Q: What does hybrid DFT (HSE06) give for AgCuGa2TeSe3 (P1)?
A: The mass density is 5.617 g/cm³, the mean nearest-neighbour distance is 2.484 angstrom, the unit-cell parameter a is 5.890 angstrom, the cell parameter along the b axis is 5.954 angstrom, the unit-cell parameter c is 7.011 angstrom and the average distance d_avg from Te to the 4 nearest atoms is 2.641 angstrom.

Task: estimate the EAM (force field) result for Co3PdNi (Cmcm).
Answer: K0 170 GPa

Task: estimate the MS1 result for the Pd5Ag(110) surface (P4/mmm) (slab thickness = 11.7 Å).
Answer: calculated bandgap energy 0.00 eV

Q: What does GAM give for the VMo2CrN4(11-20) surface (P3m1) (slab thickness = 6.9 Å)?
A: The electron work function is 4.01 eV.

Experimentally, ZnO (P63mc) has an ionisation energy of 7.92 eV.
Q: What does DFT (r2SCAN) give for the B1 ZnO(110) surface (slab thickness = 6.0 Å)?
A: The IP is 5.33 eV.

Task: estimate the DFT (PBEsol) result for neutral Vac_O in BaMnWO6 (P312) (27-atom supercell).
Answer: total spin moment per cell 9 μB and largest local spin magnetic moment μ_spin 3.124 μB

Q: What does optPBE-vdW give for Sn_Ga in BaGa (I4/mmm) (25% Sn doping) (remark: doubtful: the cells may differ in a second way, such as a distortion that only some of them made, so their differences needn't come from the stated change)?
A: The electronic DOS in a window of about ±0.4 eV centered on the Fermi energy is 0.709 states/eV per atom.

Q: What does HSE12s give for Hf2N (Pnnm)?
A: The electronic DOS in a window of about ±0.4 eV centered on the Fermi energy is 0.353 states/eV per atom.

Q: What does DFT (PBEsol) give for HfGeO4 (I4_1/amd)?
A: The Debye temperature from elastic constants is 508.2 K.

Q: What does DFT (r2SCAN) give for Au8Zn2Sn (C2/m)?
A: The formation energy is -0.10 eV/atom.

Task: estimate the sX-LDA result for a film with its surfaces parallel to the (110) planes of Ba2AuSb (thickness ≈ 12 Å, indices referred to the ordered cell, Bi substituted for the outermost Sb).
Answer: IP 3.17 eV

Q: What does DFT (PBEsol) give for TiInNi2O6 (R3)?
A: The cell volume per atom is 10.2 Å³/atom.

Q: What does DFT (r2SCAN) give for Ba3SrPt3 (R-3)?
A: The unit-cell parameter a is 9.464 angstrom, the unit-cell parameter c is 18.43 angstrom, the mass density is 7.561 g/cm³, the mean nearest-neighbour distance is 3.099 angstrom and the smallest interatomic separation is 3.064 angstrom.

Q: What does DFT (LDA) give for neutral Te_Ag in AgAlSiTe4 (I-4) (35-atom supercell)?
A: The total spin moment per cell is 0.988 μB and the largest local spin magnetic moment μ_spin is 0.207 μB.

Task: estimate the DFT (r2SCAN) result for W_Sn (site 2 of 2) in ordered Sn0.5Ge0.25Si0.25O2 (Imm2) (1 of 8 replaced).
Answer: unit-cell parameter a 6.408 angstrom, cell parameter along the b axis 6.442 angstrom, unit-cell parameter c 5.989 angstrom, mean distance between the dopant and its 6 nearest neighbours 2.011 angstrom and ΔV/V (per-atom volumes) -0.201 %

Task: estimate the DFT (r2SCAN) result for a neutral As-on-In antisite in In2Ga3As4Sb (I-4m2) (30-atom cell).
Answer: mean outward NN displacement Δr around the defect -0.028 angstrom and max. displacement of host atoms 0.127 angstrom